[DFT-HSE06] barium gold phosphide (Ba2AuP), thin film exposing the (110) face, ≈8-Å-thick layer with the outermost P substituted by Sb, indices in the ordered crystal's lattice basis: ionization energy = 3.2 eV
[vdW-DF-cx] Cu2Sb-type MnAlGe (space group P4/nmm), Bi substituting for Ge, 1 in 8: density of states within about 0.4 eV of the Fermi level = 0.548 states/eV per atom, spin polarisation near the Fermi level = -9.15 %, net spin moment of the cell = 17.53 μB, largest spin moment on one atom = 2.321 μB
[AM05] Sr-Pd-Bi compound SrPd5Bi2, thin film exposing the (001) face, slab thickness of about 12 Å, surface indexed in the ordered cell: density of states within about 0.2 eV of the Fermi level = 0.643 states/eV per atom
[DFT-PBEsol] Rh-Ni compound Rh8Ni (space group I4/mmm), (001) surface plane, slab thickness = 5.6 Å: surface energy = 2.7 J/m²
[vdW-DF-C09] La2PAs (space group R-3m), (11-20) surface, 8.5 Å film: ionization energy = 3.3 eV
[HISS] Bi2Se3O10 (space group C2/c), Mg replacing Bi, 1/4 substitution: computed widest gap near the Fermi level = 3.977 eV, computed gap between filled and empty levels = 1.790 eV, net spin moment of the cell = 1 μB, largest spin moment on one atom = 0.253 μB
[DFT-HSE06] RbNaZnS2 (space group C2/c), (001) surface, 10.6 Å film: computed band gap = 3.2 eV
[DFT-r2SCAN] chalcostibite CuSbS2 (space group Pnma), Li replacing Sb, 1/8 substitution: computed widest gap near the Fermi level = 0.799 eV, computed gap between filled and empty levels = 0.000 eV; vs measured: CuSbS2 (Pnma): optical gap = 1.5 eV (surface oxidised to antimony oxide, optical measurements)